| Formula | Symmetry | Functional | Result |
|---|---|---|---|
| Ca2Au4Zn3In | P-4m2 | DFT (r2SCAN) | nearest-neighbour bond length d(Au–Zn) 2.50 angstrom; nearest-neighbour bond length d(Au–In) 2.75 angstrom; nearest-neighbour bond length d(Ca–Au) 3.25 angstrom |
| CsNa$_4$Ag$_3$F$_{12}$ | Im$\bar{3}$, No. 204 | DFT (r2SCAN) | nearest-neighbour bond length d(Ag–F) 2.03 angstrom; nearest-neighbour bond length d(Na–F) 2.28 angstrom; nearest-neighbour bond length d(Cs–F) 3.08 angstrom |
| norsethite BaMg(CO$_3$)$_2$ | R$\bar{3}$c, No. 167 | DFT (r2SCAN) | nearest-neighbour bond length d(C–O) 1.28 angstrom; nearest-neighbour bond length d(Mg–O) 2.06 angstrom; nearest-neighbour bond length d(Ba–O) 2.79 angstrom |
| Cs$_2$NaInI$_4$ | P2/m, No. 10 | r²SCAN+rVV10 | nearest-neighbour bond length d(Na–I) 3.31 angstrom; nearest-neighbour bond length d(In–I) 3.46 angstrom; nearest-neighbour bond length d(Cs–I) 3.73 angstrom |
| AgSeO₄ | C2/c | DFT (r2SCAN) | nearest-neighbour bond length d(Se–O) 1.66 angstrom; nearest-neighbour bond length d(Ag–O) 2.14 angstrom |
| LaAg$_5$ | P6/mmm, No. 191 | DFT (r2SCAN) | d$_{NN}$(Ag–Ag) 2.80 angstrom; nearest-neighbour bond length d(La–Ag) 3.24 angstrom |
| MnRhPtIn | I$\bar{4}$m2, No. 119 | DFT (r2SCAN) | nearest-neighbour bond length d(Mn–Pt) 2.75 angstrom; nearest-neighbour bond length d(Mn–Rh) 2.75 angstrom; nearest-neighbour bond length d(Rh–In) 2.75 angstrom |
| CrSbBr$_6$ | C2, No. 5 | r²SCAN+U+rVV10 | nearest-neighbour bond length d(Cr–Br) 2.52 angstrom; nearest-neighbour bond length d(Sb–Br) 2.79 angstrom |
| TlSr$_2$Cu$_2$AmO$_7$ | Pmm2, No. 25 | r²SCAN+U | nearest-neighbour bond length d(Cu–O) 1.93 angstrom; nearest-neighbour bond length d(Tl–O) 2.09 angstrom; nearest-neighbour bond length d(Am–O) 2.44 angstrom; nearest-neighbour bond length d(Sr–O) 2.51 angstrom |
| TlCoIrCl$_6$ | C2, No. 5 | r²SCAN+U+rVV10 | nearest-neighbour bond length d(Ir–Cl) 2.35 angstrom; nearest-neighbour bond length d(Co–Cl) 2.44 angstrom; nearest-neighbour bond length d(Tl–Cl) 3.14 angstrom |
| Zr$_4$AgAu$_3$ | P4mm, No. 99 | DFT (r2SCAN) | nearest-neighbour bond length d(Zr–Au) 2.87 angstrom; nearest-neighbour bond length d(Zr–Ag) 2.92 angstrom |
| CsRb$_2$Ag$_3$P$_2$ | R$\bar{3}$m, No. 166 | r²SCAN+rVV10 | nearest-neighbour bond length d(Ag–P) 2.45 angstrom; nearest-neighbour bond length d(Rb–P) 3.42 angstrom; nearest-neighbour bond length d(Cs–Rb) 3.85 angstrom |
| AgPbBiSe$_3$ | P2$_1$/m, No. 11 | r²SCAN+rVV10 | nearest-neighbour bond length d(Ag–Se) 2.68 angstrom; nearest-neighbour bond length d(Bi–Se) 2.84 angstrom; nearest-neighbour bond length d(Pb–Se) 3.05 angstrom |
| ordered NiSe$_{0.75}$S$_{0.25}$ | Pmn2$_1$, No. 31 | DFT (r2SCAN) | nearest-neighbour bond length d(Ni–S) 2.12 angstrom; nearest-neighbour bond length d(Ni–Se) 2.27 angstrom |
| SrZnMnF$_6$ | P312, No. 149 | r²SCAN+U | nearest-neighbour bond length d(Zn–F) 2.03 angstrom; nearest-neighbour bond length d(Mn–F) 2.11 angstrom; nearest-neighbour bond length d(Sr–F) 2.44 angstrom |
| V$_3$CrIr$_4$ | Cmmm, No. 65 | DFT (r2SCAN) | nearest-neighbour bond length d(V–Ir) 2.57 angstrom; nearest-neighbour bond length d(V–Cr) 2.62 angstrom |
| Hf$_3$TaN | Pm$\bar{3}$m, No. 221 | DFT (r2SCAN) | nearest-neighbour bond length d(Hf–N) 2.22 angstrom; nearest-neighbour bond length d(Hf–Ta) 3.14 angstrom |
| La5Mg4Zn | P4/mmm | DFT (r2SCAN) | nearest-neighbour bond length d(La–Zn) 3.25 angstrom; nearest-neighbour bond length d(La–Mg) 3.43 angstrom |
| Cu$_9$Au$_2$Zn | P4/mmm, No. 123 | DFT (r2SCAN) | d$_{NN}$(Cu–Cu) 2.55 angstrom; nearest-neighbour bond length d(Cu–Zn) 2.55 angstrom; nearest-neighbour bond length d(Cu–Au) 2.62 angstrom |
| NaTl$_4$Np$_3$O$_{12}$ | I4/mmm, No. 139 | r²SCAN+U | nearest-neighbour bond length d(Np–O) 1.86 angstrom; nearest-neighbour bond length d(Na–O) 2.46 angstrom; nearest-neighbour bond length d(Tl–O) 3.06 angstrom |
| La$_4$Ni$_3$Sb$_8$ | I$\bar{4}$2m, No. 121 | r²SCAN+rVV10 | nearest-neighbour bond length d(Ni–Sb) 2.50 angstrom; d$_{NN}$(Sb–Sb) 3.11 angstrom; nearest-neighbour bond length d(La–Ni) 3.24 angstrom |
| Na2Ba5Br12 | C2/m | r²SCAN+rVV10 | nearest-neighbour bond length d(Na–Br) 2.85 angstrom; nearest-neighbour bond length d(Ba–Br) 3.08 angstrom |
| CsCr$_5$Te$_8$ | C2/m, No. 12 | r²SCAN+rVV10 | nearest-neighbour bond length d(Cr–Te) 2.70 angstrom; nearest-neighbour bond length d(Cs–Te) 3.84 angstrom |
| Nb$_2$Fe$_3$Ru | R$\bar{3}$m, No. 166 | DFT (r2SCAN) | d$_{NN}$(Fe–Fe) 2.44 angstrom; nearest-neighbour bond length d(Fe–Ru) 2.50 angstrom; nearest-neighbour bond length d(Nb–Ru) 2.86 angstrom |
| Mn$_3$(PO$_4$)$_2$ | P$\bar{1}$, No. 2 | r²SCAN+U | nearest-neighbour bond length d(P–O) 1.53 angstrom; nearest-neighbour bond length d(Mn–O) 2.08 angstrom |
| Ca$_4$Ni$_2$CuC$_5$ | C2/m, No. 12 | DFT (r2SCAN) | d$_{NN}$(C–C) 1.29 angstrom; nearest-neighbour bond length d(Ni–C) 1.80 angstrom; nearest-neighbour bond length d(Cu–C) 1.91 angstrom; nearest-neighbour bond length d(Ca–C) 2.54 angstrom |
| LaPd$_4$In$_2$ | I4/mmm, No. 139 | DFT (r2SCAN) | d$_{NN}$(Pd–Pd) 2.76 angstrom; nearest-neighbour bond length d(Pd–In) 2.86 angstrom; nearest-neighbour bond length d(La–Pd) 2.89 angstrom |
| NiBi$_3$ | Pnma, No. 62 | r²SCAN+rVV10 | d$_{NN}$(Ni–Ni) 2.64 angstrom; nearest-neighbour bond length d(Ni–Bi) 2.69 angstrom |
| CoGa$_2$I$_8$ | C2/m, No. 12 | r²SCAN+U+rVV10 | nearest-neighbour bond length d(Ga–I) 2.51 angstrom; nearest-neighbour bond length d(Co–I) 2.79 angstrom |
| V14MoAu | P4/mmm | DFT (r2SCAN) | d$_{NN}$(V–V) 2.53 angstrom; nearest-neighbour bond length d(V–Mo) 2.60 angstrom; nearest-neighbour bond length d(V–Au) 2.69 angstrom |
| Ba$_6$SrCa$_5$ | C2/m, No. 12 | DFT (r2SCAN) | nearest-neighbour bond length d(Ba–Ca) 4.21 angstrom; nearest-neighbour bond length d(Sr–Ca) 4.29 angstrom |
| Ta2Nb3W | Cmmm | DFT (r2SCAN) | nearest-neighbour bond length d(Nb–W) 2.80 angstrom; nearest-neighbour bond length d(Ta–Nb) 2.82 angstrom |